compound, system, theory, remark, result
layered hexagonal (held flat) AlN with In on 8.33% of the cation sites, "clamped to the wurtzite phase's (0001) plane at -2% biaxial strain, one quasi-random Al44In4N48 cell", r2SCAN+rVV10, -, crystal volume per cation-sublattice site 19.12 Å^3; c/a 1.518; mean of the two in-plane normal stresses (positive in tension) -48.1 GPa
"H_i defect in amorphous In-Ga-Zn oxide, cation ratio In:Ga:Zn = 2:1:3", S7 (162-atom structural model), DD-PBE0 + transition-state theory with r2SCAN prefactors, "a learned potential made the glass; the activation energy is too high, to judge by measurements", "activation energy of diffusion for the defect in the +1 charge state, 100–400 °C 1.25 eV; base-10 logarithm of the diffusivity prefactor D0 in cm²/s in the +1 charge state, 100–400 °C -1.4"
"NH2/NH-terminated β-Si3N4(0001) (6.0 NH2/nm², 6.0 NH/nm²)", "etch step (*N)SnF3 + H2O(g) → *NH + SnF3(OH)(g) (H2O breaking the last Sn-N back bond; once the site has reacted with 2 HF; Sn in place of the reacting Si atom; the site also has a dative bond to *NH; the site also has a dative bond to *NH2), computational cell spanning 1.50 nm² in the surface plane", RPBE//r2SCAN+rVV10, not checked against measurements, pre-reaction adsorption energy (negative = favorable) -0.22 eV; ΔE (separated reactants → separated products) -0.01 eV; reaction energy ΔE at the most favourable site found (isolated reactants to isolated products) -0.10 eV; energy of the adsorbed products relative to the separated reactants -0.90 eV; desorption energy E_des of the volatile product 0.89 eV
clean Ir(111), "N atom (in C9H17N2Zr; bonded to 2 C and Zr, and to Ir of the surface; one of 2 alike) of reacted ZrCp(NMe2)3 (split into C9H17N2Zr (on Ir) and C2H6N (on Ir)), adsorption density 0.98 nm⁻²", RPBE ΔSCF on r2SCAN+rVV10 geometries, not checked against measurements; other products may be lower, "N 1s core-level shift (CLS) referenced to N bonded to 2 C and Zr in a free ZrCp(NMe2)3 molecule, with the adsorbate-free substrate's work function added 1.15 eV"
amorphous InGaZnO4 (cooled at 270 K/ps), "O atom (bonded to 2 In and 2 Zn; 3.92 Å from the defect) at interstitial H (charge -1; as H on metal; nearest metals Ga at 1.7 Å, Ga at 1.8 Å, Ga at 2.5 Å, In at 2.8 Å and Ga at 3.2 Å)", HSE06 on r2SCAN geometries, "such values missed their lab check; a learned potential made the glass; usually not the lowest form at this charge; includes a lasting rearrangement of the glass; the sign means little, as η is near 1", ¹⁷O C_Q 2.29 MHz
Ge(100)-(2×1) with the dangling bond of each dimer atom saturated by H, "band of the skeletal bend at Mo bonded to Cl, Ge and two O (one mode per cell) at the reacting site after the step Ge-H* + MoO2Cl2 → Ge-MoO2Cl* + HCl, cell covering 1.3 square nanometres", r2SCAN+rVV10, the product may have lower forms, assigned motion's contribution to the vibrational band 77 %
"silicon (100)-(2×1) surface passivated with one OH and one H per dimer, OH groups in a line on one side of the dimer row", "reaction O-H* + O-SiH2Cl* → (O)2SiH2* + HCl (later ligand exchange; following O-H* + SiH2Cl2 → O-SiH2Cl* + HCl; the grafted Si is bonded to one O of the surface), cell cross-section 1.18 nm² parallel to the surface", ωB97M-V//r2SCAN+rVV10, r2SCAN+rVV10 missed its lab check on barriers, activation energy barrier (Ea) 1.10 eV; reverse activation energy from the adsorbed products 0.84 eV
Mo in place of one Cu atom 1.2 Å below the Cu(110) surface, -, r2SCAN+rVV10 on rescaled rev-vdW-DF2 geometries, the same calculation in rev-vdW-DF2 missed its lab check on pure metals, Mo_Cu defect formation energy with chemical potentials from solid Mo and solid Cu 1.91 eV; energy of the impurity at this site relative to the same kind of site 3.7 Å deep (negative means more stable here) 0.01 eV